Q: What does r2SCAN meta-GGA give for the rhenium boride Re₇B₃ (#186)?
A: The plasma frequency is 3.08 eV, the rms Fermi velocity is 3.07 ×10⁵ m/s, the resistivity times mean free path is 16.3 ×10⁻¹⁶ Ω m², the lowest plasma frequency is 3.06 eV, the highest plasma frequency is 3.13 eV and the resistivity times mean free path along best axis is 15.6 ×10⁻¹⁶ Ω m².

Q: What does r2SCAN meta-GGA give for the Sc-Ru-Ga compound Sc₂Ru₃Ga₃ (#47)?
A: The mean interband ε2 from 800 to 2500 nm is 39.

Q: What does r2SCAN meta-GGA give for La2Pt4Ge3P (Pm)?
A: The reflectance (450 nm) is 44 %, the reflectance (550 nm) is 39 %, the reflectance (633 nm) is 48 % and the reflectance (650 nm) is 50 %.

Q: What does r2SCAN meta-GGA give for the Ir-Pd-Ga compound Ir₃PdGa₄ (#123)?
A: The states at the Fermi level per eV per atom of its element (Ir 5d) is 0.52, the states at the Fermi level per eV per atom of its element (Pd 4d) is 0.33, the states at the Fermi level per eV per atom of its element (Ga 4s) is 0.080 and the states at the Fermi level per eV per atom of its element (Ga 4p) is 0.17.

Q: What does r²SCAN shifted to the HSE06 gap give for the silver mercury oxide Ag₂HgO₂ (#96)?
A: The refractive index at long wavelengths is 2.59, the electronic permittivity is 6.72, the refractive index at 589 nm is 2.92, the birefringence at long wavelengths is 0.190, the birefringence at 589 nm is 0.202 and the onset of direct absorption at 1 per μm is 2.14 eV.

Task: estimate the r²SCAN+rVV10 result for BiCO₃ (#166).
Answer: gap slope with pressure -38.1 meV/GPa, calculated gap slope with log volume 1.70 eV, calculated least direct gap slope with log volume 1.40 eV and hydrostatic bulk modulus 44.7 GPa

Q: What does r2SCAN meta-GGA give for Zr2PdSb3 (P-4m2)?
A: The permittivity at 633 nm (ε1) is -0.95 and the permittivity at 633 nm (ε2) is 16.

Q: What does r2SCAN meta-GGA give for the Cu-Zn-Al compound Cu₁₅ZnAl₄ (#123)?
A: The reflectance (450 nm) is 49 %, the reflectance (550 nm) is 43 %, the reflectance (633 nm) is 90 % and the reflectance (650 nm) is 91 %.

Q: What does r2SCAN meta-GGA give for ZrTaCo2Ir2Zn2 (P-4m2)?
A: The plasma frequency is 3.81 eV, the rms Fermi velocity is 5.50 ×10⁵ m/s, the resistivity times mean free path is 19.1 ×10⁻¹⁶ Ω m², the lowest plasma frequency is 3.52 eV, the highest plasma frequency is 3.95 eV and the resistivity times mean free path along best axis is 18.5 ×10⁻¹⁶ Ω m².

Task: estimate the r2SCAN meta-GGA result for the Sc-Co-Pd compound Sc₆Co₂Pd (#71).
Answer: log moment slope with log volume 6.67 and hydrostatic bulk modulus 81.7 GPa

Task: estimate the r2SCAN meta-GGA result for the scandium selenide Sc₂Se₃ (#163).
Answer: calculated band gap 1.26 eV
In experiments on Sc2Se3 (Fddd), the band gap is 2.13 eV.

Task: estimate the HSE06 hybrid DFT result for Eu2ZnP2 (Cmc21).
Answer: calculated band gap 0.10 eV